Simulation summary

## Ge3C in P-4m2
DFT (PBEsol) results
mean atomic volume: 16.9 Å³/atom

## PdNi in R-3m
CHGNet 0.3.0 (machine-learned potential) results
mean atomic volume: 13.4 Å³/atom